Computed values

Formula & Symmetry & Method & Result \\
\hline
La$_{3}$B$_{2}$N$_{3}$ & P2/m, No. 10 & r2SCAN meta-GGA & unscreened plasma energy of free electrons 3.46 eV; least unscreened plasma energy over polarisations 2.54 eV; lowest plasmon 12.64 eV; sunlight absorbed by an opaque piece 61 %; daylight through a 10 nm film 50 %; width of hyperbolic range 0.25 eV \\
In$_{3}$Au$_{4}$Ba$_{2}$Ge & P$\bar{4}$m2, No. 115 & r2SCAN meta-GGA & unscreened plasma energy of free electrons 4.05 eV; least unscreened plasma energy over polarisations 2.40 eV; lowest plasmon 10.12 eV; plasmonic quality −ε1/ε2 at 633 nm 0.76; sunlight absorbed by an opaque piece 34 %; daylight through a 10 nm film 31 % \\
Rh$_{3}$MnV$_{2}$ & Cmmm, No. 65 & r2SCAN meta-GGA & unscreened plasma energy of free electrons 4.62 eV; least unscreened plasma energy over polarisations 3.74 eV; lowest plasmon 10.40 eV; sunlight absorbed by an opaque piece 35 %; daylight through a 10 nm film 11 %; width of hyperbolic range 0.00 eV \\
Cu$_{3}$NiY$_{2}$ & Pmm2, No. 25 & r2SCAN meta-GGA & unscreened plasma energy of free electrons 4.84 eV; least unscreened plasma energy over polarisations 4.14 eV; lowest plasmon 12.57 eV; plasmonic quality −ε1/ε2 at 633 nm 0.58; sunlight absorbed by an opaque piece 33 %; daylight through a 10 nm film 32 % \\
Rh$_{2}$Mg$_{3}$Si & Fd$\bar{3}$m, No. 227 & r2SCAN meta-GGA & unscreened plasma energy of free electrons 2.63 eV; lowest plasmon 16.65 eV; sunlight absorbed by an opaque piece 43 %; daylight through a 10 nm film 23 %; mean interband ε2 from 800 to 2500 nm 31 \\
Pd$_{2}$ZrP$_{2}$ & P$\bar{3}$m1, No. 164 & r2SCAN meta-GGA & unscreened plasma energy of free electrons 5.75 eV; least unscreened plasma energy over polarisations 5.54 eV; lowest plasmon 19.32 eV; sunlight absorbed by an opaque piece 45 %; daylight through a 10 nm film 32 %; width of hyperbolic range 0.00 eV \\
CuRh$_{2}$Ca$_{2}$Si$_{3}$ & Amm2, No. 38 & r2SCAN meta-GGA & unscreened plasma energy of free electrons 3.13 eV; lowest plasmon 16.21 eV; plasmonic quality −ε1/ε2 at 633 nm 0.14; sunlight absorbed by an opaque piece 46 %; daylight through a 10 nm film 31 %; width of hyperbolic range 0.00 eV \\
Sn$_{2}$Ni$_{6}$B & Fm$\bar{3}$m, No. 225 & r2SCAN meta-GGA & unscreened plasma energy of free electrons 4.97 eV; lowest plasmon 16.89 eV; plasmonic quality −ε1/ε2 at 633 nm 0.36; sunlight absorbed by an opaque piece 43 %; daylight through a 10 nm film 37 %; mean interband ε2 from 800 to 2500 nm 18 \\
Zn$_{3}$Hf & R$\bar{3}$m, No. 166 & r2SCAN meta-GGA & unscreened plasma energy of free electrons 3.92 eV; least unscreened plasma energy over polarisations 3.85 eV; lowest plasmon 14.38 eV; plasmonic quality −ε1/ε2 at 633 nm 0.15; sunlight absorbed by an opaque piece 40 %; daylight through a 10 nm film 28 % \\
Mg$_{4}$La & I4/m, No. 87 & r2SCAN meta-GGA & unscreened plasma energy of free electrons 3.11 eV; least unscreened plasma energy over polarisations 2.96 eV; lowest plasmon 10.71 eV; plasmonic quality −ε1/ε2 at 633 nm 0.55; sunlight absorbed by an opaque piece 32 %; daylight through a 10 nm film 22 % \\
SnZrMg$_{14}$ & P$\bar{6}$m2, No. 187 & r2SCAN meta-GGA & unscreened plasma energy of free electrons 3.91 eV; least unscreened plasma energy over polarisations 2.82 eV; lowest plasmon 11.69 eV; plasmonic quality −ε1/ε2 at 633 nm 1.0; sunlight absorbed by an opaque piece 23 %; daylight through a 10 nm film 18 % \\
Ce$_{3}$CBi & Pm$\bar{3}$m, No. 221 & r2SCAN meta-GGA & unscreened plasma energy of free electrons 3.55 eV; lowest plasmon 11.40 eV; sunlight absorbed by an opaque piece 53 %; daylight through a 10 nm film 44 %; mean interband ε2 from 800 to 2500 nm 24 \\
GaIn$_{5}$ & Cmmm, No. 65 & r2SCAN meta-GGA & unscreened plasma energy of free electrons 9.87 eV; least unscreened plasma energy over polarisations 9.42 eV; lowest plasmon 11.36 eV; plasmonic quality −ε1/ε2 at 633 nm 2.2; sunlight absorbed by an opaque piece 10 %; daylight through a 10 nm film 13 % \\
Zr6AlO & R-3 & r2SCAN meta-GGA & unscreened plasma energy of free electrons 2.54 eV; least unscreened plasma energy over polarisations 2.27 eV; lowest plasmon 15.38 eV; plasmonic quality −ε1/ε2 at 633 nm 0.03; sunlight absorbed by an opaque piece 42 %; daylight through a 10 nm film 23 % \\
LaEuRu4Si4 & P4/mmm & r2SCAN meta-GGA & unscreened plasma energy of free electrons 3.59 eV; least unscreened plasma energy over polarisations 3.19 eV; lowest plasmon 16.13 eV; sunlight absorbed by an opaque piece 50 %; daylight through a 10 nm film 29 %; width of hyperbolic range 0.00 eV \\
Y3BC3 & Cmcm & r2SCAN meta-GGA & unscreened plasma energy of free electrons 1.52 eV; lowest plasmon 13.61 eV; sunlight absorbed by an opaque piece 66 %; daylight through a 10 nm film 49 %; width of hyperbolic range 0.00 eV; mean interband ε2 from 800 to 2500 nm 8.4 \\